DFT results

## rock-salt TaC (Fm-3m), S substituting for C, 1 in 27
r²SCAN results
cell parameter a: 4.487 angstrom
mean dopant–neighbour distance over the 6 closest atoms: 2.454 angstrom
relative change in volume per atom: 1.691 %

## Ag11CuSn3Sb (Pmm2), neutral Ag vacancy (site 6 of 6), 32-atom cell, from the pure elements
BEEF-vdW results
remark: doubtful: it includes the strain energy of another functional's geometry
defect formation energy: 0.2 eV

## LaZr2Ir2 (I4/mmm), (100) surface, 4.5 Å film
HSE results
remark: doubtful: it includes the strain energy of another functional's geometry
surface energy σ: 1.5 J m⁻²

## orthorhombic BaRu2Ge2(010) surface (Fddd), 10.5 Å film
PET-OMat-S (machine-learned potential) results
surface energy σ: 1.3 J m⁻²

## tetragonal AuAg2Sn (I-4m2), indium replacing silver (InAg) (site 1 of 2), 1 in 16
GGA-PBEsol results
remark: doubtful
ΔE_sub: 0.5 eV

## Co4ZnGa3 (R-3m), (10-10) surface, 5.8 Å film
GGA-PBEsol results
mean nearest-neighbor separation: 2.382 angstrom
extent of the slab's atomic coordinates along the surface normal: 4.806 angstrom
minimum nearest-neighbour distance: 2.271 angstrom

## tetragonal Nb2RhCo (P4/mmm)
r²SCAN results
electronic density of states near the Fermi level (within about 0.2 eV): 0.895 states/eV per atom

## tetragonal Ba8Sr3CaN4Bi4 (I4/mmm)
SevenNet-0 (machine-learned potential) results
Hill-averaged shear modulus GH: 19.14 GPa
Hill Young's modulus EH: 49.75 GPa
highest zone-center phonon frequency of the computed cell: 318.9 cm-1
E_mix (ref. Ba2SrNBi and Ba2CaNBi, both P4/mmm): -0.307 meV per atom
Poisson's ratio νH in the Hill approximation: 0.300
polycrystalline P-wave velocity: 3.414 km s⁻¹